Crystal & Space group & Case & Method & Formation energy [eV] \\
\hline
La4SnPTe2 & P2/m & neutral Sn-on-La antisite (next to 1 P, 2 Sn and 3 Te), 32-atom cell, from the pure elements & GGA-PBEsol & 2.55 \\